DFT results

HSE06-D3(BJ)//r2SCAN+rVV10 run on α-cristobalite SiO2(101) with 4.9 single silanols per nm², reaction O-TiBr3* + H2O → O-TiBr2(OH)* + HBr (co-reactant's ligand exchange; following O-H* + TiBr4 → O-TiBr3* + HBr; the grafted Ti is bonded to one O of the surface), 1.63 nm² cell (remark: not checked against measurements) finished: reactant Ead (negative for exothermic adsorption) = -0.99 eV, ΔE_rxn (separated reactants → separated products) = 0.11 eV, reaction energy from isolated reactants to adsorbed products (before desorption) = -0.34 eV, E_des of the gas-phase product = 0.45 eV
DFT-r2SCAN run on WSi2 [I4/mmm], point defect Fe_Si (remark: not checked against measurements; may not be converged with the cell's size) finished: defect formation energy of dissolved Fe, chemical potentials fixed by bulk Fe and bulk Si = 1.60 eV
harmonic transition-state theory on optB88-vdW//rev-vdW-DF2 run on surface reaction SiI3OH(ad) → SiI3(ad) + OH(ad) on Si-terminated MoSi2(10-11) (hexagonal phase) (remark: the same calculation in rev-vdW-DF2 missed its lab check on barriers; the surface itself rearranges) finished: log10 k_fwd (s⁻¹) at 200 °C = 3.7, log10 k_fwd (s⁻¹) at 300 °C = 5.2, log10 k_fwd (s⁻¹) at 400 °C = 6.2, log10 of the reactive sticking coefficient at 300 °C = -5.3
r2SCAN+rVV10 run on a shorted capacitor of wurtzite Zn0.67Mg0.33O (0001) between Mo-ended MoN(0001) electrodes, 8 cation planes thick, ordered alloy with zigzag chains of the rarer cation, NiAs-type MoN strained to fit the film, single domain, planes counted from the interface that the polarization points away from (remark: not checked against measurements; an interface reacted) finished: layer-projected DOS at the Fermi energy, cation layer 7 = 0.019 per eV per cation, layer-projected DOS at the Fermi energy, cation layer 8 = 0.045 per eV per cation
r2SCAN+rVV10 run on single Ru atom adsorbed on Pt(111) at a biaxial strain of −1.5% (remark: not checked against measurements) finished: lowest-barrier direction's hop activation energy = 0.201 eV
DFT-r2SCAN run on As vacancy near the interface of Al2O3 on As-terminated GaAs(001), 0.7 Å into the GaAs from interface 1, the upper As-terminated (001) face of GaAs against Al2O3, at a site bonded to 2 Al + 2 Ga, Fermi level at the VBM of GaAs, against grey As (remark: one site in one model; the defect moves or rebonds away from this site; includes a wider rearrangement of the stack; not checked against measurements) finished: formation energy (q = +1) = 3.13 eV, formation energy (q = 0) = 2.91 eV
r2SCAN+rVV10 with PBEsol's Born charges and ε∞ run on anatase TiO2:Ga,Sb (1 Ga and 1 Sb at Ti sites, 16-formula-unit cell), minimum-energy configuration found, unstressed, SG Pm, ideal anatase axes a ≤ b, single-domain, T = 0 K, clamped strain (remark: this method missed its lab check) finished: Tr(ε_static)/3 = 41.6, static κ along the a axis = 50.1, static permittivity in the b direction = 50.4, static dielectric tensor component εcc = 24.2
r2SCAN+rVV10 run on shorted metal/ferroelectric/metal capacitor with a tetragonal PbTiO3 (001) film (space group P4mm) between a SrO-ended SrRuO3(001) bottom contact and a Pd(001) top contact, 17 cation planes thick, ending in TiO2, cubic perovskite SrRuO3 and fcc Pd strained to fit the film, abrupt single-domain model, polarized toward the top interface (remark: not checked against measurements; sensitive to spin; a band edge is near the Fermi level in r2SCAN+rVV10, so carriers may spill into the film) finished: through-thickness electric field in the film (positive along P, negative against it) = -4.3 MV/cm